Compound; System; Theory; log10 of the forward rate coefficient in s⁻¹ at 200 °C; log10 of the forward rate coefficient in s⁻¹ at 300 °C; log10 of the forward rate coefficient in s⁻¹ at 400 °C; log10 of the reverse rate coefficient in s⁻¹ per surface site at 300 °C, for unit coverages of the reacting species; log10 of the reactive sticking probability at 300 °C
reaction Rh(C2H4)2(acac)* → Rh(CH3C(O)CHC(CH2)O)(C2H4)2* + H* on Rh(100); acac: acetylacetonate; harmonic transition-state theory on RPBE//rev-vdW-DF2; 6.6; 7.7; 8.5; 2.1; -11.2